With HSE, we obtain for cubic Ba<sub>4</sub>Ni [Pm-3m, no. 221] an atomic volume of 52.0 Å3/atom.
With PBEsol+SOC, we obtain for tetragonal GdSnO [P4/nmm, no. 129] a DOS near E<sub>F</sub> (about ±0.2 eV) of 0.221 states/eV per atom, a maximum atom-resolved spin moment of 6.721 Bohr magnetons and a magnitude of the largest atomic orbital magnetic moment of 0.026 Bohr magnetons.